Calculated properties

SCAN run on hexagonal TaP2 (tantalum diphosphide) (P6/mmm) finished: ΔHf = 0.36 eV atom⁻¹
SOGGA11 run on monoclinic CH3Cl (P21/c) (remark: doubtful: it includes the strain energy of another functional's geometry) finished: ΔHf = -0.15 eV atom⁻¹
GGA-PBEsol run on BaSr5ZrO8 (Immm) finished: ΔHf = -2.98 eV atom⁻¹
PET-OMat-S (machine-learned potential) run on hexagonal CrMoP2 (P-6m2), P-6m2-type order, 19% pairs of dissimilar atoms finished: ΔHf = -0.55 eV atom⁻¹